Q: What does r²SCAN+SOC give for a neutral Zn antisite on the Au site (4-fold site) in Au3Ba2SnZn4 (C222, no. 21) (30-atom supercell)?
A: The near-Fermi-level density of states (DOS, window half-width ≈ 0.4 eV) is 0.449 states/eV per atom.

Task: estimate the AM05 result for AgPd4Sn (R3, no. 146) (remark: doubtful: it includes the strain energy of another functional's geometry).
Answer: heat of formation -0.29 eV per atom

Q: What does DFT-HSE06 give for CuInRhZr(110) surface (F-43m, no. 216) (d_slab = 11.3 Å)?
A: The calculated energy gap is 0.00 eV.

Q: What does SOGGA give for PdNi3 (R-3m)?
A: The near-Fermi-level density of states (DOS, window half-width ≈ 0.2 eV) is 1.642 states/eV per atom, the Fermi velocity averaged over the Fermi surface is 2.516 10⁵ m/s, the spin polarisation in the vicinity of the Fermi level is -76.40 % and the maximum spin magnetic moment on a single atom is 0.693 μB.